Calculated properties

formula & system & theory & result \\
\hline
gaseous RhMe(CO)4 & name: tetracarbonyl(methyl)rhodium & ωB97M-V//ωB97X-D3(BJ) & Rh(4d) character of the hole left by vertical ionisation 57 %; C(2p) character of the hole left by vertical ionisation 16 %; C(2s) character of the hole left by vertical ionisation 12 %; O(2p) character of the hole left by vertical ionisation 11 %; RMS radius of the orbital vacated by vertical ionization 1.6 Å \\
gaseous Rh(Me-amd)(CO) & name: carbonyl(N,N'-dimethylacetamidinato)rhodium & ωB97M-V//ωB97X-D3(BJ) & Rh(4d) character of the hole left by vertical ionisation 64 %; N(2p) character of the hole left by vertical ionisation 25 %; Rh(5s) character of the hole left by vertical ionisation 4 %; RMS radius of the orbital vacated by vertical ionization 1.6 Å \\
gaseous RhMe3 & name: trimethylrhodium & ωB97M-V//ωB97X-D3(BJ) & Rh(4d) character of the hole left by vertical ionisation 89 %; H(1s) character of the hole left by vertical ionisation 5 %; RMS radius of the orbital vacated by vertical ionization 1.2 Å \\